First-principles data

Calculations on a Zn atom (neighbours O at 1.89, 2.00, 2.01 and 2.14 Å; nearest metal Zn at 3.10 Å) in amorphous InGaZnO4 (defect-free, quenched sample 6) with r²SCAN (remark: not checked against measurements; a learned potential made the glass) yield an initial-state Zn 1s core-level binding energy shift relative to the Zn average in the defect-free film of -0.32 eV.